{"formula": "Ge3Si2", "sg": "C2/c", "case": "In substituting for Ge (site 1 of 3), 1 in 18", "xc": "r²SCAN", "unit cell dimension a [angstrom]": 5.581, "b [angstrom]": 28.13, "cell length c [angstrom]": 3.950, "mean distance between the dopant and its 4 nearest neighbours [angstrom]": 2.559, "ΔV_atom/V_atom [%]": 1.631}
{"formula": "Zr3Ru4Ga", "sg": "P4/mmm, No. 123", "case": "neutral vacant Ga site (VGa), 32-atom cell, from the pure elements", "xc": "MS1", "remark": "doubtful: it includes the strain energy of another functional's geometry", "E_form [eV]": 3.63}
{"formula": "La2ZnPtO6", "sg": "P21/c", "xc": "r²SCAN+D3(BJ)", "mean atomic volume [Å3/atom]": 12.5}
{"formula": "neptunium monoselenide", "sg": "Fm-3m, No. 225", "case": "(110) facet, 6.0 Å film", "xc": "r²SCAN", "mean density of states in a window of roughly ±0.2 eV centred on EF [states/eV per atom]": 0.883, "spin polarization near the Fermi level [%]": 61.92, "largest local magnetic moment (spin contribution) [μ_B]": 4.141}
{"formula": "BiSb3Se4Te2", "sg": "Cm, No. 8", "case": "nanosheet, 1 layer", "xc": "rVV10", "cleavage energy Ecl [J m-2]": 0.42}
{"formula": "SrMgH4", "sg": "Cmc2_1, No. 36", "xc": "HSE06", "mean atomic volume [Å3/atom]": 12.4}
{"formula": "SrIr2SnSb", "sg": "P4/nmm, No. 129", "case": "(100) facet, 6.6 Å film", "xc": "HSE12s", "computed band gap Eg [eV]": 0.00}
{"formula": "BaPbCl4", "sg": "P4/mmm", "case": "neutral Cl vacancy, 24-atom cell, from the pure elements", "xc": "GGA-PBEsol", "remark": "doubtful: the cell isn't fully relaxed", "E_form [eV]": 3.59}
{"formula": "ScPb2BiO6", "sg": "P21/c", "case": "(010) surface, 8.8 Å film", "xc": "HISS+SOC", "computed smallest valence-to-conduction band gap at the same k-point [eV]": 3.011}
{"formula": "MgLaNi4", "sg": "F-43m", "case": "Li substituting for Mg, 1 in 4", "xc": "GGA-PBEsol", "ΔE_sub [eV]": 0.15}
{"formula": "V2Se3", "sg": "Cm, No. 8", "xc": "GGA-PBEsol", "unit cell dimension a [angstrom]": 5.993, "b [angstrom]": 10.31, "cell length c [angstrom]": 6.152, "mass density [g/cc]": 6.316, "average nearest-neighbour interatomic distance [angstrom]": 2.429, "β angle of the conventional unit cell [deg]": 110.4}
{"formula": "Mn2Fe5Co", "sg": "I4mm, No. 107", "case": "(100) facet, 7.9 Å film", "xc": "GGA-PBEsol", "surface energy [J m-2]": 2.99}
{"formula": "CuAlTe2", "sg": "I-42d", "case": "Ti substituting for Cu, 1 in 8", "xc": "PBE0-1/3", "cell spin magnetic moment [μ_B]": 3, "largest local magnetic moment (spin contribution) [μ_B]": 1.752}
{"formula": "ScTiCu4Al2", "sg": "Fddd", "case": "Hf substituting for Sc, 1 in 4", "xc": "HISS", "mean density of states in a window of roughly ±0.4 eV centred on EF [states/eV per atom]": 0.246}
{"formula": "La6P5S", "sg": "C2/m, No. 12", "case": "(010) facet, 6.3 Å film", "xc": "r²SCAN", "surface energy [J m-2]": 1.48}
{"formula": "Ag2SnSiTe4", "sg": "Fmm2, No. 42", "xc": "HSE06", "computed largest energy gap near the Fermi level [eV]": 0.689, "computed energy of the lowest unoccupied state relative to the highest occupied state [eV]": 0.689}
{"formula": "Cu2ZnGeTe4", "sg": "I-4, No. 82", "case": "Sc on the Zn site (ScZn), 1 in 4", "xc": "GGA-PBEsol", "ΔE_sub [eV]": -0.85}
{"formula": "LiLuPdGe", "sg": "F-43m", "case": "neutral Li-on-Ge antisite, 32-atom cell", "xc": "revTPSS", "computed largest energy gap near the Fermi level [eV]": 0.288, "computed energy of the lowest unoccupied state relative to the highest occupied state [eV]": 0.000}
{"formula": "MnFe3Co", "sg": "Imm2, No. 44", "case": "(110) facet, 7.9 Å film", "xc": "GGA-PBEsol", "remark": "doubtful", "magnetic moment per atom [Bohr magnetons per atom]": 0.63}
{"formula": "Mn2Fe3Pd", "sg": "C2/m, No. 12", "xc": "GGA-PBEsol", "remark": "doubtful", "mean atomic volume [Å3/atom]": 11.4}
{"formula": "arsenopyrite-type FeAsTe", "case": "(010) facet, 12.1 Å film", "xc": "HSE06", "surface energy [J m-2]": 1.04}
{"formula": "NbSn4S8Se2", "sg": "P-3m1, No. 164", "case": "Pb on the Sn site (PbSn) (next to 3 S and 3 Se), 1 in 16", "xc": "PET-OMat-S (machine-learned potential)", "remark": "doubtful: it includes the strain energy of another functional's geometry", "ΔE_sub [eV]": 1.20}
{"formula": "Co3IrAl2Ga2", "sg": "Pmmm, No. 47", "xc": "LDA", "remark": "doubtful: it includes the strain energy of another functional's geometry", "formation energy [eV atom⁻¹]": -0.53}
{"formula": "tellurium trioxide", "sg": "P6_322, No. 182", "case": "neutral vacant O site (VO), 48-atom cell, O-rich", "xc": "LDA", "remark": "doubtful: it includes the strain energy of another functional's geometry", "E_form [eV]": 2.21}